Calculations on monoclinic SrAg₂TeO₆ (space group P2₁/c, #14) with r²SCAN yield a formation energy per atom of -1.16 eV per atom.